First-principles data

formula & space group & theory & film extinction coefficient at 365 nm & film RI at 365 nm \\
\hline
tetragonal CuCr2O4 & I41/amd, #141 & r²SCAN+U with the gap of HSE06, with independent particles & 0.73 & 1.91 \\